{"formula": "orthorhombic Be4PtIr3La", "sg": "Imm2", "case": "spin polarization neglected", "xc": "r²SCAN", "bulk modulus K [GPa]": 132}
{"formula": "orthorhombic ReRbN2S", "sg": "Pbcm", "xc": "r²SCAN", "bulk modulus K [GPa]": 16}
{"formula": "NaLiB2O4", "sg": "P21/c", "xc": "r²SCAN+rVV10", "bulk modulus K [GPa]": 66}
{"formula": "monoclinic NpNaO4", "sg": "C2/m", "xc": "r²SCAN", "bulk modulus K [GPa]": 53}
{"formula": "cubic RbCl", "sg": "Pm-3m", "xc": "r²SCAN", "bulk modulus K [GPa]": 21, "measured": "bulk modulus 18.2 GPa (CsCl structure, high-pressure phase, equation-of-state fit extrapolated to zero pressure, high-pressure X-ray diffraction)"}
{"formula": "orthorhombic NbNaB3H", "sg": "Cmcm", "xc": "r²SCAN", "bulk modulus K [GPa]": 56}
{"formula": "hexagonal SnPt2Gd", "sg": "P63/mmc", "xc": "GGA-PBE", "bulk modulus K [GPa]": 123}
{"formula": "tetragonal ZnAuPd2", "sg": "P4/mmm", "xc": "r²SCAN", "bulk modulus K [GPa]": 163}